First-principles data

crystal & space group & case & functional & remark & result \\
\hline
YPtAg & - & (010) film, about 14 Å thick (on the ordered crystal's own axes), with Lu for the outermost Y & WC & - & electronic density of states near the Fermi level (within about 0.2 eV) 0.417 states/eV per atom \\
Ba$_2$Cd & I4/mmm & aluminum incorporated on the cadmium sublattice (Al$_{Cd}$), substituted fraction x = 1/9 & DFT (PBEsol) & - & electronic density of states near the Fermi level (within about 0.4 eV) 0.997 states/eV per atom \\
Zr5Ti3O4 & Cm & - & SevenNet-l3i5 (machine-learned potential) & - & polycrystalline shear wave velocity 3.113 km s⁻¹; θ$_D$ from elastic constants 428.6 K \\
Ti$_2$CuAl$_3$ & R-3m & neutral titanium on the copper site (Ti$_{Cu}$), 48-atom simulation cell, with respect to the elemental phases & hybrid DFT (HSE06) & doubtful: it includes the strain energy of another functional's geometry & energy of formation 0.94 eV \\
WSi$_3$C$_4$(010) surface & Cm & 6.2 Å slab & DFT (PBEsol) & - & ionisation energy 4.72 eV \\
Sr$_8$AuAs$_5$ & I-4 & neutral arsenic self-interstitial (As$_{i}$), supercell of 28 atoms & TM & - & computed largest E$_g$ near the Fermi energy 1.009 eV; computed energy separation between the highest filled and lowest empty states 0.000 eV \\
MgCu$_2$Se$_2$ & R-3m & - & MACE-MPA-0 (machine-learned potential) & - & min. optical phonon freq. at Γ (imag. as negative) 59.32 cm⁻¹ \\
CaPdIn & P31m & lithium incorporated on the palladium sublattice (Li$_{Pd}$) (next to 3 Ca and 6 In), substituted fraction x = 1/9 & optB88-vdW & - & electronic density of states near the Fermi level (within about 0.4 eV) 0.505 states/eV per atom \\
Ba$_4$BO$_7$ & P1 & mid pair & hybrid DFT (HSE06) & - & computed largest E$_g$ near the Fermi energy 3.094 eV; computed energy separation between the highest filled and lowest empty states 0.654 eV \\
InGeI$_3$ & Cmcm & manganese incorporated on the indium sublattice (Mn$_{In}$), substituted fraction x = 1/6 & DFT (r2SCAN) & doubtful: a label or description may not fit the structure that was computed & average nearest-neighbor distance at the 8-coordinate dopant site 3.259 Å \\
Ca$_3$Pd$_4$Al$_4$ & I-42m & neutral vacant calcium site (Va$_{Ca}$), supercell of 33 atoms & DFT (r2SCAN) & - & electronic density of states near the Fermi level (within about 0.4 eV) 0.461 states/eV per atom \\
Sr$_2$MgGa$_3$Al$_4$ & C222 & barium incorporated on the strontium sublattice (Ba$_{Sr}$), substituted fraction x = 1/6 & hybrid DFT (HSE06) & - & electronic density of states near the Fermi level (within about 0.4 eV) 0.219 states/eV per atom \\
ZrPd$_4$Al$_3$ & R-3m & hafnium incorporated on the zirconium sublattice (Hf$_{Zr}$), substituted fraction x = 1/4 & DFT (PBEsol) & - & electronic density of states near the Fermi level (within about 0.4 eV) 0.504 states/eV per atom \\
L21 VNi$_2$Ga & - & molybdenum incorporated on the vanadium sublattice (Mo$_{V}$), substituted fraction x = 1/8 & DFT (r2SCAN) & - & substitution energy E$_{sub}$ 0.92 eV \\
Ag2CdGeSe2Te2 & Fmm2 & (110) surface, 6.1 Å film & DFT (PBEsol) & - & E$_{vac}$ − E$_{CBM}$ 4.27 eV \\
WMo4S5Se5 & Cm & - & r²SCAN+D3(BJ) & - & mean spacing of neighbouring layers 6.356 Å \\
Cs$_2$PbBrI$_3$ & Immm & - & hybrid DFT (HSE06) & - & computed min. direct gap 2.508 eV \\
Ti$_3$AuAl$_2$(110) surface & P4/mmm & 8.0 Å slab & r²SCAN+SOC & - & electronic density of states near the Fermi level (within about 0.2 eV) 1.156 states/eV per atom \\
14H-PbI2 & P3m1 & sheet, 1 layer & r²SCAN+rVV10+SOC & - & E$_{vac}$ − E$_{CBM}$ 4.33 eV \\
La4Zn3Ga & R-3m & - & hybrid DFT (HSE06) & - & electronic density of states near the Fermi level (within about 0.2 eV) 0.876 states/eV per atom \\
Th$_2$Ge(101) surface & I4/mcm & 6.9 Å slab & hybrid DFT (HSE06) & - & computed energy gap 0.00 eV \\
Rh4Pt5Zn & P4/mmm & (101) surface, 5.4 Å film & hybrid DFT (HSE06) & - & electronic density of states near the Fermi level (within about 0.2 eV) 0.872 states/eV per atom \\
Mg$_2$HfGa$_5$ & P-1 & neutral gallium self-interstitial (Ga$_{i}$), supercell of 32 atoms & DFT (r2SCAN) & doubtful & electronic density of states near the Fermi level (within about 0.4 eV) 0.317 states/eV per atom \\
Ca$_3$N$_2$(10-10) surface & R-3c & 5.3 Å slab & DFT (PBEsol) & - & E$_{vac}$ − E$_F$ 2.61 eV \\